HSE06 gives ZnCN$_2$ in R$\bar{3}$m, #166 (+2% strain along the [1$\bar{1}$00] axis, no transverse cell relaxation) a calculated minimum vertical band gap of 4.672 eV.

DD-RSH-CAM gives Cd2AlIn3O8 in R-3m a calculated minimum vertical band gap of 3.949 eV.

optB88-vdW gives InGaCdO4 in R3m (on the lattice of InGaZnO4) a calculated minimum vertical band gap of 0.948 eV.

r²SCAN gives MgHgBeS$_3$ in P3m1, #156 a calculated minimum vertical band gap of 1.617 eV.

LDA gives C$_{14}$H$_{14}$B$_2$N$_2$O$_{12}$Pt in P$\bar{1}$, #2 a calculated minimum vertical band gap of 1.364 eV.

evGW0@r²SCAN gives SrSO in Imm2, #44 a calculated minimum vertical band gap of 4.162 eV.

HSE06 gives MgSn$_2$Se$_3$ in Immm, #71 a calculated minimum vertical band gap of 0.911 eV.

HSE06 predicts that Ga$_6$AlP$_3$As$_4$ in Imm2, #44 has a calculated minimum vertical band gap of 2.064 eV.

DD-RSH-CAM predicts that Bi$_2$S$_2$ICl in P3m1, #156 (at the lattice parameters of Bi$_2$Se$_2$ICl) has a calculated minimum vertical band gap of 2.143 eV.

RS-DDH predicts that C$_4$H$_5$N$_3$O$_2$ in P1, #1 (1.5 GPa) has a calculated minimum vertical band gap of 4.456 eV.

r²SCAN gives Tl3AgH4 in Imm2 a calculated minimum vertical band gap of 1.436 eV.

TASK gives Ba$_2$CdSe$_2$F$_2$ in P$\bar{4}$m2, #115 (under +3.6% shear between [100] and [001]) a calculated minimum vertical band gap of 3.281 eV.

M06-2X gives CuAlSe$_2$ in P6$_3$/mmc, #194 a calculated minimum vertical band gap of 4.355 eV and a 50th-percentile optical transition energy of 8.664 eV. Measurements on CuAlSe2 (chalcopyrite, I-42d) find a band gap of 2.67 eV (298 K).

DSH predicts that Sc$_6$WO$_{12}$ in R$\bar{3}$, #148 (+1.2% equibiaxial strain in (0001)) has a calculated minimum vertical band gap of 5.571 eV.

GW (G0W0 from r²SCAN) predicts that BaMgC$_2$N$_4$ in R$\bar{3}$m, #166 has a calculated minimum vertical band gap of 4.300 eV.

M11 predicts that C$_8$H$_{10}$N$_2$O$_6$ in P1, #1 has a calculated minimum vertical band gap of 9.943 eV.

HSE06 gives HfZrSi$_4$C$_6$ in Cm, #8 a calculated minimum vertical band gap of 1.188 eV and a directionally averaged hole effective mass (harmonic mean) of 0.868 m_0.

DD-r²SCANH predicts that Li$_3$NbO$_4$ in I$\bar{4}$2m, #121 has a calculated minimum vertical band gap of 8.674 eV.

M06 gives beta-acetonitrile (C$_2$H$_3$N) in Cmc2$_1$, #36 (+4.5% strain along the [010] axis, no transverse cell relaxation) a calculated minimum vertical band gap of 9.250 eV.

PBEsol gives CdS in R3m, #160 a calculated minimum vertical band gap of 1.064 eV. In the lab, CdS (wurtzite, P63mc) shows a band gap of 2.5 eV.

DD-RSH-CAM gives B$_6$NP$_5$ in Pmm2, #25 (-3% equibiaxial strain in (001)) a calculated minimum vertical band gap of 1.767 eV and a 50th-percentile optical transition energy of 7.350 eV.

GW (G0W0 from r²SCAN) predicts that Cs3K2AgSb2 in R-3m has a calculated minimum vertical band gap of 2.253 eV.

DD-RSH-CAM gives CsCdCoH$_6$ in P312, #149 (3 GPa) a calculated minimum vertical band gap of 4.966 eV.

GW (G0W0 from r²SCAN) gives ScGaF$_6$ in R$\bar{3}$, #148 a calculated minimum vertical band gap of 11.33 eV.

HSE06 predicts that La$_2$AgAs$_2$O in C2/m, #12 has a calculated minimum vertical band gap of 0.507 eV.

HSE06 predicts that Cd$_2$Hg$_4$S$_3$Se$_3$ in P3m1, #156 has a calculated minimum vertical band gap of 0.375 eV.

HSE06 predicts that Pb2ScBiO6 in Fm-3m has a calculated minimum vertical band gap of 3.575 eV.

evGW0@r²SCAN gives Na4CdAs2 in R-3m a calculated minimum vertical band gap of 1.565 eV.

evGW0@r²SCAN gives SrGe$_2$I$_6$ in C2/m, #12 (+2% equibiaxial strain in (001)) a calculated minimum vertical band gap of 3.593 eV.

mBEEF predicts that K$_4$Li$_2$AlGaP$_4$ in I222, #23 has a calculated minimum vertical band gap of 2.438 eV.

HSE06 predicts that Ba$_3$ZnO$_4$ in Amm2, #38 has a calculated minimum vertical band gap of 3.153 eV.

HSE06 predicts that Zn4SSe2Te in C222 has a calculated minimum vertical band gap of 2.312 eV.